{"formula": "ZrNbGa4", "sg": "F-43m", "xc": "PET-MAD-S 1.6 (machine-learned potential)", "energy of formation [eV per atom]": -0.38}
{"formula": "WAg3", "sg": "Pmmm", "xc": "r²SCAN", "energy of formation [eV per atom]": 0.63}
{"formula": "Al4Ir5Hf", "sg": "P4/mmm", "xc": "r²SCAN", "energy of formation [eV per atom]": -1.05}
{"formula": "Al3CuNiRu", "sg": "P4mm", "xc": "HSE", "energy of formation [eV per atom]": -0.65}